Within r2SCAN meta-GGA, ZnGa3 (P4/mmm) (ε_[110] = +0.5%, uniaxial) is found to have a mean transverse strain of -0.110 %.
Ge2SiN4 (I-42d) (-1% uniaxial strain along [001]) was studied in HSE06 hybrid DFT, where its mean transverse strain equals 0.350 %.
Within r2SCAN meta-GGA, Ru2NiAl2 (I4mm) (ε_[001] = +2.4%, uniaxial) is found to have a mean transverse strain of -0.870 %.
Within r2SCAN meta-GGA, zinc oxide (P3m1) (ε_[11-20] = +2.4%, uniaxial) is found to have a mean transverse strain of -0.934 %.
Within HSE06 hybrid DFT, Cd2Hg3S5 (R3m) (ε_[1-100] = +2.4%, uniaxial) is found to have a mean transverse strain of -0.853 %.
Within r2SCAN meta-GGA, Ti4ZnRh (P4/nmm) (ε_[110] = +1.5%, uniaxial) is found to have a mean transverse strain of -0.497 %.
Within r2SCAN meta-GGA, Pt3CuGe6 (R-3m) (ε_[0001] = +2%, uniaxial) is found to have a mean transverse strain of -0.657 %.
Within r2SCAN meta-GGA, MgZnSiAl2 (I4mm) (+3% uniaxial strain along [110]) is found to have a mean transverse strain of -0.905 %.
Within r2SCAN meta-GGA, BaCu3O4 (Cmmm) (ε_[100] = -0.75%, uniaxial) (remark: doubtful: the cells may be in different spin or electronic states, so their differences needn't come from the stated change) is found to have a mean transverse strain of 0.399 %.
Within HSE06+D3, phosphorus (R-3m) (ε_[0001] = +1.2%, uniaxial) is found to have a mean transverse strain of 0.017 %.
Within r2SCAN meta-GGA, Sc4Ni6SiGe (P-3m1) (ε_[11-20] = -0.8%, uniaxial) is found to have a mean transverse strain of 0.181 %.
RuZrNbN2 (R3m) (ε_[0001] = -1%, uniaxial) was studied in r2SCAN meta-GGA, where its mean transverse strain equals 0.253 %.